Na4SiGeO6 (Cm)
functional: DFT (PBE)
electron effective mass: 0.46 mₑ

ZrAsBr (P3m1), sheet, 1 layer
functional: DFT-LDA
electron effective mass: 1.60 mₑ